Calculated properties

When Y₂Ti₂O₅S₂ (yttrium titanium oxysulfide) (I4/mmm) is calculated with r2SCAN+rVV10, the mean atomic volume is 14.7 A^3/atom.

When FeTe₄Zn₃ (P4̄m2) is calculated with r²SCAN, the mean atomic volume is 28.5 A^3/atom.

We ran PBE on Be₅N₆W₂ (P3m1) and found that its mean atomic volume is 8.2 A^3/atom.

When ZnAl2Sb2Te (Cm) is calculated with HSEsol, the mean atomic volume is 28.6 A^3/atom.